Simulation summary

Q: What does r2SCAN on HSE06 geometries give for the Au-O pair (Au_Si–O_i) in diamond cubic Si in Fd-3m, cubic (charge 0, spin 1/2, about Cs symmetry, nucleus: Au with 4 Si at 2.37 to 2.43 Å, part of the defect, 2.42 Å from the atom with the most spin)?
A: The spin density integrated over the atom's Voronoi cell is 0.157 electrons.